| compound | symmetry | case | functional | remark | result |
|---|---|---|---|---|---|
| Sc(OH)2(H2O)-OSi(OH)3 + OH⁻ reaction in water (Sc–O bond breaking, Sc silicate cluster model) | - | hydrolytic pathway, 1 M etchant, 3 added explicit waters | ωB97M-V/C-PCM//B3LYP-D4 | this method missed its lab check; includes the metal's uptake of water; the metal may hold too few waters; forms with a further bridge, which can be much lower, were left out | ΔGRC relative to isolated reactants (T = 25 °C) -90.1 kJ mol⁻¹; activation free energy ΔG‡ for breaking the Sc-O bond at 25 °C (referenced to infinitely separated reactants) -42.7 kJ mol⁻¹; ΔG of the product complex vs. separated reactants (25 °C) -77.2 kJ mol⁻¹ |
| tungsten silicide (WSi2) | I4/mmm, #139 | vanadium interstitial defect | r2SCAN | - | V site moment, m(V) 0 μB; relaxation volume 22.9 Å3; shortest vanadium-silicon distance 2.27 Å; shortest vanadium-tungsten distance 2.42 Å |
| aluminium nitride (AlN) | - | B substitutional on Al complexed with a N vacancy defect, charge +2, Cs symmetry, local vibrational mode: the 2nd highest of 2 | r2SCAN | - | mode kinetic energy fraction on the defect B 0.57; proportion of the vibrational mode's kinetic energy carried by an N neighbour 1.53 Å away from the B of the defect (greatest share of 3 such neighbours) 0.12; fractional contribution to the mode's kinetic energy from the 2nd largest contributor of 3 nitrogen atoms 1.53 Å from the defect's boron 0.08; proportion of the vibrational mode's kinetic energy carried by an N neighbour 1.53 Å away from the B of the defect (3rd greatest share of 3 such neighbours) 0.04; vibration angle of the defect's B atom with respect to the c-axis 22 degrees |
| bixbyite In2O3 | Ia-3 | Hf on In's site next to Zn on In's site, charge +1, spin 1/2, on the In site with 6 O at a mean 2.19 Å and the In site with 6 O at a mean 2.19 Å, about C1 symmetry, nucleus: O with 1 Zn at 2.08 Å and 3 In at 2.24 to 2.43 Å, with the most spin | DD-PBE0 on HSE06 geometries | a lower, rearranged state exists | ¹⁷O hyperfine coupling (Axx + Ayy + Azz)/3 -45.2 MHz; A_dip(¹⁷O) (A∥ = A_iso + 2A_dip) -80.2 MHz; oxygen-17 quadrupole coupling constant (QCC) -9.33 MHz; Voronoi atomic spin population ρ 0.515 electrons |